Calculated properties

compound, case, theory, remark, result
"three-step thermal ALD of WSi2 with W(CO)6, SiHCl3 and H2 pulses, in that order, on Si-terminated tetragonal WSi2(112)", "doses: 10 Pa for 2 s then 100 Pa for 10 s then 100 Pa for 10 s, with 5 s purges", a mean-field microkinetic model on r²SCAN+rVV10//rev-vdW-DF2 (worse than guessing on published processes), "this model missed its lab check; growth from the precursor alone may be false; the model has no sink for the precursor's carbon, so any that stays limits growth; no growth of WSi2, with solid C favoured; that may be false, as this functional puts deposition too far uphill", net Si growth per cycle (100 °C) 0.00 atoms/nm²; net W growth per cycle (100 °C) 0.00 atoms/nm²
"thermal ALD of TiSi2 on Si-terminated C54-TiSi2(111) from Ti(N(CH3)2)2Cl2, then SiH3N(CH3)2", "doses: 10 Pa for 2 s then 100 Pa for 10 s, with 5 s purges", a mean-field microkinetic model on optB88-vdW//rev-vdW-DF2 (worse than guessing on published processes), "this model missed its lab check; growth from the precursor alone may be false; the model has no sink for the precursor's carbon, so any that stays limits growth; saturation is unsure, as dense layers rebuild the surface; no growth of TiSi2, with solid SiC favoured; that may be false, as this functional puts deposition too far uphill", net Si growth per cycle (100 °C) 0.00 atoms/nm²; net Ti growth per cycle (100 °C) 0.00 atoms/nm²; net Si growth per cycle (200 °C) 0.00 atoms/nm²; net Ti growth per cycle (200 °C) 0.00 atoms/nm²
"thermal ALD of TaSi2 on Si-terminated TaSi2(10-12) from TaBr5, then SiH2I2", "doses: 10 Pa for 2 s then 100 Pa for 10 s, with 5 s purges", a mean-field microkinetic model on r²SCAN+rVV10//rev-vdW-DF2 (worse than guessing on published processes), "this model missed its lab check; some by-products' volatility is assumed; no growth of TaSi2; that may be false, as this functional puts deposition too far uphill; not yet steady", net Si growth per cycle (100 °C) 0.00 atoms/nm²; net Ta growth per cycle (100 °C) 0.00 atoms/nm²
"thermal ALD of TiSi on Si-terminated TiSi(210) (axes b < c < a) from TiBr4, then Si2Cl6, then H2", "doses: 10 Pa for 2 s then 100 Pa for 10 s then 100 Pa for 10 s, with 5 s purges", a mean-field microkinetic model on optB88-vdW//rev-vdW-DF2 (worse than guessing on published processes), "this model missed its lab check; no growth of TiSi; that may be false, as this functional puts deposition too far uphill", net Si growth per cycle (300 °C) 0.00 atoms/nm²; net Ti growth per cycle (300 °C) 0.00 atoms/nm²